Computed values

Q: What does B2GP-PLYP-D3(BJ)//ωB97X-D3(BJ) give for the gas-phase dissociative ionization e⁻ + YH(OEt)2 → Y(OEt)2 + H⁺ + 2 e⁻ (remark: not checked against measurements)?
A: The thermochemical threshold at 0 K is 16.37 eV.

Task: estimate the LAK on r2SCAN geometries result for InP (F-43m) with Be on 6.25% of the In sites (1.2×10²¹ cm⁻³) (periodic array of neutral dopants, at the undoped r2SCAN+rVV10 lattice, no spin-orbit coupling) (remark: not checked against measurements).
Answer: shift of the valence band maximum on doping, referenced to the host atomic cores 0.076 eV, unfolded spectral weight of the valence band maximum 96 %, percentage contribution of beryllium to the valence band maximum (VBM) 0.8 %, shift of the conduction band minimum on doping, referenced to the host atomic cores 0.071 eV, fraction of spectral weight preserved at the conduction band edge 99 % and atom-projected weight of Be at the conduction band edge E$_{C}$ 1.4 %

Task: estimate the rev-vdW-DF2 result for the reaction Ir(PF3)3* → Ir(PF3)2* + PF3* on Al/Ir-terminated IrAl(110) (remark: this method missed its lab check; a lower path, on which other bonds change too, may exist).
Answer: activation energy (E$_{a}$) relative to the adsorbed reactant state 0.75 eV

Q: What does hybrid DFT (HSE06) give for interstitial C in wurtzite CdS (P63mc) (remark: a lower state may be missing; a charge may not be stable; this method missed its lab check)?
A: The transition level ε(+4/+3) measured from the VBM is 0.16 eV and the transition level ε(+4/+3) measured down from the CBM is 2.06 eV.

Task: estimate the rev-vdW-DF2//r2SCAN+rVV10 result for H2 adsorbed on amorphous TiO2 with 4.1 OH per nm², carrying the product of O-H* + MoF6 → O-MoF5* + HF (with that O pulled off the surface in the product's settled form) (supercell area of 1.46 nm²) (remark: not checked against measurements; one patch of a glass that a learned potential made; the precursor's own reaction is doubtful; the reference surface relaxed to a lower form).
Answer: molecular ΔE$_{ads}$ (negative for binding) -0.02 eV

Task: estimate the optB88-vdW//rev-vdW-DF2 result for the reaction Ta(N(CH3)2)5(g) + 3/2 [AlH(CH3)2]3(g) → Al3Ta(s) + 3/2 Al(CH3)3(g) + 5 CH3NCH2(g) + 5/2 H2(g) + 9/2 CH4(g) (remark: this method missed its lab check, putting depositions too far uphill).
Answer: electronic energy change of the reaction, ΔE 5.45 eV, reaction free energy at 200 °C with each gas at 1 bar -2.43 eV, reaction free energy at 300 °C with each gas at 1 bar -3.92 eV and reaction free energy at 400 °C with each gas at 1 bar -5.40 eV

Q: What does DFT (r2SCAN) give for As on Si's site next to a vacancy of O in α-quartz SiO2 (P3221) (net spin 0 μB at charge +1 and 1 μB at charge 0, in a metastable form at charge 0) (remark: one vibration describes it poorly; such values missed their lab check)?
A: The Huang–Rhys factor on the q = +1 potential energy surface, starting from the q = 0 structure is 79, the effective phonon frequency ħΩ for charge state +1 in the +1/0 configuration coordinate diagram is 32 meV, the effective phonon frequency ħΩ for charge state 0 in the +1/0 configuration coordinate diagram is 18 meV and the emission FWHM at 0 K for hole capture in charge state 0 is 0.54 eV.

Task: estimate the PBE0-D3(BJ) on r2SCAN+rVV10 geometries result for one He atom in trigonally bonded (sp²) a-BN (in the ring of 7 B and 7 N forming one cell's limiting constriction, whose centre lies 1.7 Å from the nearest atom of the undistorted network, shortest contact 2.19 Å for He···N) (remark: not checked against measurements; the glass is a bond-switching model).
Answer: percolation barrier for permeation through the glass, measured from the free gas 1.03 eV and E$_{TS}$ − E$_{min}$ for diffusion (TS: highest point of the easiest path through the glass, min: lowest-energy site) 1.08 eV

Task: estimate the DD-r2SCAN result for a Ge–vacancy defect pair (GeSi–VN) in beta-trisilicon tetranitride (N site, CN = 3 (Si), d$_{avg}$ = 1.74 Å, M = 0 μB (q = +1), 1 μB (q = 0), metastable at q = 0) (remark: from an extrapolated curve; such barriers missed their lab check, and real ones can be far lower).
Answer: ΔE$_{b}$ for electron capture, q = +1 (classical, from potential energy curves along the configuration coordinate) 1.55 eV

Q: What does CCSD(T)//ωB97X-D3(BJ) give for the gas-phase dissociation BMe2(NCO) → BMe2 + NCO (remark: not checked against measurements)?
A: The bond dissociation energy (BDE) at 0 K is 5.86 eV.

Task: estimate the DFT (PBEsol) result for Ta(110) surface alloy with 25 at.% Zr in the outermost layer (remark: the added element's arrangement is assumed).
Answer: electron work function 4.61 eV

Q: What does DFT (r2SCAN) give for a Cl–N defect pair (ClO–NO) in α-aluminium oxide (R-3c, no. 167) (q = 0) (remark: such values missed their lab check)?
A: The initial-state O 1s core-level shift ΔE$_{B}$ with respect to the perfect crystal for the atom at 3.5 Å from the defect centre is 0.13 eV, the initial-state O 1s core-level binding-energy shift relative to the perfect crystal (single atom 3.6 Å from the defect center, lower value of the 2 inequivalent sites at that distance) is -0.19 eV, the initial-state O 1s core-level shift (CLS, binding-energy scale) from pristine bulk for one atom in the shell 3.6 Å from the defect center, higher in value of the shell's 2 site classes is 0.14 eV, the initial-state O 1s core-level shift ΔE$_{B}$ with respect to the perfect crystal for the atom at 4.1 Å from the defect centre is 0.29 eV and the initial-state O 1s core-level shift ΔE$_{B}$ with respect to the perfect crystal for the atom at 4.8 Å from the defect centre is 0.35 eV.

Q: What does DFT (PBEsol) give for ZrCu$_{2}$Cd (Fm-3m, no. 225) (r2SCAN-optimized geometry)?
A: The ballistic conductance per unit area across the (001) plane is 0.452 ×10¹⁵ S/m², the ballistic conductance per unit area across the (110) plane is 0.473 ×10¹⁵ S/m² and the ballistic conductance per unit area across the (111) plane is 0.489 ×10¹⁵ S/m².

Task: estimate the rev-vdW-DF2//r2SCAN+rVV10 result for the removal of one surface atom as GaBr3(g) on reconstructed, initially clean β-Ga$_{2}$O$_{3}$(010) slab with 2 Br substituted for each of 2.9 O atoms per nm² (cell area 1.37 nm²) (remark: not checked against measurements; a rebuilt layer, which a real surface needn't reach; an upper bound).
Answer: removal energy of the most easily removed site found, with surface species providing any ligands 3.28 eV

Task: estimate the scalar-relativistic CCSD(T) result for an isolated neutral Sb–Lu atom pair (head-on approach along the lowest potential curve found, at the stated c.m. energy) (remark: not checked against measurements).
Answer: classical turning point at 1 eV 2.091 Å, classical turning point at 3 eV 1.993 Å, classical turning point at 10 eV 1.791 Å, classical turning point at 30 eV 1.539 Å and classical turning point at 100 eV 1.246 Å

Task: estimate the r2SCAN ΔSCF on r2SCAN+rVV10 geometries result for a C atom (bonded to 3 H and C; one of 3 alike) of intact adsorbed tBuCOOH on Mo(110)-(2×1) with 0.5 ML of O in threefold hollow sites (surface coverage 0.89 nm⁻²) (remark: not checked against measurements).
Answer: initial-state part of the C 1s shift (relative to C bonded to 3 H and C in gaseous tBuCOOH, after adding the adsorbate-free surface's work function) 0.91 eV

Q: What does r2SCAN-D4//ωB97X-D3(BJ) give for the gas-phase protolysis Al(CH3CH(CH3)O)(CH3)2 + HCl → Al(CH3)2Cl + CH3CH(CH3)OH?
A: The 298 K reaction enthalpy is -27.9 kJ mol⁻¹.

Task: estimate the PBEsol on r2SCAN geometries result for the recoil ejection of H from the surface of (100)-oriented Si (2×1 reconstruction, starting termination of one H per dimer atom, subsequent HCl uptake of 0.8 nm⁻²) (H atom 0.49 Å below the topmost atom, with 1 H-Si bond to the surface, recoil along the outward surface normal, 1.18 nm² cell, 0 K) (remark: the same calculation in r2SCAN missed its lab check on differences between elements' cohesive energies).
Answer: vertical dissociation energy for removing a neutral hydrogen atom at fixed geometry 3.50 eV

Task: estimate the ωB97X-D3(BJ) result for gaseous IrCp(NCMe)⁻ (doublet, anion of: (acetonitrile)(cyclopentadienyl)iridium).
Answer: shortest central atom–ligand distance d(Ir–C) 2.251 Å, center-to-ligand d$_{max}$(Ir–C) 2.271 Å, iridium–nitrogen distance 1.815 Å and Cp(centroid)–Ir–N angle 178 degrees

Q: What does rev-vdW-DF2//r2SCAN+rVV10 give for the reaction NH3(g) → N(surface) + 3/2 H2(g) on initially bare Cu(100), after adsorbing 1.0 N per nm² (1.01 nm² cell) (remark: r2SCAN+rVV10 missed its lab check)?
A: The mean energy of reaction for building up this coverage from zero is 1.33 eV.

Task: estimate the transition-state theory on rev-vdW-DF2//r2SCAN+rVV10 (no better than guessing on published processes) result for the initial uptake of Mo(CO)6 after the inhibitor benzaldehyde (100 Pa; a layer with a one-molecule gap in each cell wherever it stays) on bare W(110) versus amorphous Si3N4 with 4.3 NH2 and 4.3 NH per nm² (precursor at 10 Pa) (remark: this method missed its lab check on sticking probabilities; first steps on ideal surfaces, not a film's selectivity; one patch of a glass that a learned potential made; the slab has a lower form; this approach missed its lab check on selectivity; uptake on W(110) may be too high).
Answer: decadic logarithm of the uptake rate ratio r(W(110))/r(Si$_{3}$N$_{4}$) at 150 °C 13.2, decadic logarithm of the uptake rate ratio r(W(110))/r(Si$_{3}$N$_{4}$) at 250 °C 11.5 and decadic logarithm of the uptake rate ratio r(W(110))/r(Si$_{3}$N$_{4}$) at 350 °C 10.3

Q: What does HISS give for an O vacancy near the interface of amorphous SiO2 on amorphous InGaZnO4 (model 2) (3.2 Å into the amorphous InGaZnO4 from interface 1) (remark: one site in one model; shallow levels aren't counted; a nearby site is lower; a lower state of another sort isn't counted; a lower structure may be missing)?
A: The q(E$_{F}$ = E$_{VBM}$), a-InGaZnO$_{4}$ is 2 e and the charge state of lowest formation energy at the conduction band minimum of amorphous InGaZnO$_{4}$ is 0.00 e.

Q: What does DFT (r2SCAN) give for an O dangling bond (backed by one Si) with F in place of the O near the interface of SiO2 on Si(001) (model 3) (5.4 Å into the amorphous SiO2 from interface 1) (remark: one site in one model; not checked against measurements)?
A: The passivation reaction energy (negative if exothermic) exchanging atoms with F2 molecules and O2 molecules (Fermi level at mid-gap of Si) is -3.00 eV.

Q: What does r2SCAN+rVV10 give for interstitial C in zinc-blende InP (F-43m) (remark: the spin is unsure; a lower state may be missing; this charge state isn't settled)?
A: The C local moment for q = 0 (PAW sphere) is 0.48 Bohr magnetons.